La2Ni3RuGa4 (space group P-4m2, tetragonal) by DFT-r2SCAN => permittivity at 633 nm (ε1) -5.5, permittivity at 633 nm (ε2) 21
Ho4Rh7Ge6 (space group Im-3m, cubic) by DFT-r2SCAN => permittivity at 633 nm (ε1) 7.4, permittivity at 633 nm (ε2) 29
Y2AuSi (space group Amm2) by DFT-r2SCAN => permittivity at 633 nm (ε1) 3.4, permittivity at 633 nm (ε2) 20
BaPtBiSb (space group Cmcm) by r2SCAN+rVV10 => permittivity at 633 nm (ε1) 2.0, permittivity at 633 nm (ε2) 17
Ti2IrPt (space group P4/mmm) by DFT-r2SCAN => permittivity at 633 nm (ε1) 2.2, permittivity at 633 nm (ε2) 25
Ba2In3Ga4Sn (space group P-4m2, tetragonal) by DFT-r2SCAN => permittivity at 633 nm (ε1) -1.2, permittivity at 633 nm (ε2) 25
europium(III) oxybromide (space group P4/nmm, tetragonal) by r2SCAN+rVV10 => permittivity at 633 nm (ε1) 4.0, permittivity at 633 nm (ε2) 0.80
Y2IrCu (space group Fm-3m, cubic) by DFT-r2SCAN => permittivity at 633 nm (ε1) -1.9, permittivity at 633 nm (ε2) 9.5